Simulation summary

Compound, Symmetry, Theory, Result
CaV2O4, C2221, r2SCAN+U, K/μ 1.74; speed of longitudinal sound waves 8.37 km s⁻¹; transverse sound velocity 4.77 km s⁻¹; average sound speed v_avg 5.30 km s⁻¹; Debye temperature 719 K; glass limit of κ_lat 2.1 W/mK
ZrFeGa, Imma, r²SCAN, Fermi-level DOS projected onto Zr 4d orbitals (per eV per Zr atom) 0.74; Fermi-level DOS projected onto Fe 3d orbitals (per eV per Fe atom) 0.70; Fermi-level DOS projected onto Ga 4s orbitals (per eV per Ga atom) 0.027; Fermi-level DOS projected onto Ga 4p orbitals (per eV per Ga atom) 0.18
RbK4I5, I4/mmm, r2SCAN+rVV10, calculated smallest direct gap 4.53 eV; bandgap calculated with spin–orbit coupling (SOC) 4.21 eV
Ti2ReZn, P4/mmm, r²SCAN, ε2^inter(0.5 eV) 47; ε2^inter(0.75 eV) 22; ε2^inter(1 eV) 15; ε2^inter(1.25 eV) 22; ε2^inter(1.5 eV) 25; ε2^inter(2 eV) 20